formula	space group	functional	remark	formation energy [eV/atom]
barium palladium sulfide (BaPdS2)	Cmcm, #63	AM05	-	-1.20
InI2	Pnna	PET-OMAD-S (machine-learned potential)	-	-0.63
gold tin antimonide (Au2SnSb2)	R-3m, #166	PET-OMat-S (machine-learned potential)	-	-0.08
Li3AgCd2Ge2Se6Te2	P1	HSE06 hybrid DFT	-	-0.69
Al2Ga3N2Sb3	Cm, #8	HSE06 hybrid DFT	doubtful: it includes the strain energy of another functional's geometry	-0.15
potassium gold silver oxide (K2AuAgO4)	Amm2, #38	MACE-MPA-0 (machine-learned potential)	-	-0.89
nickel silicide (Ni3Si4)	C2/m, #12	GAM	-	-0.51
Ga5AlN5P	P1, #1	PBEsol+D3	doubtful: it includes the strain energy of another functional's geometry	-0.73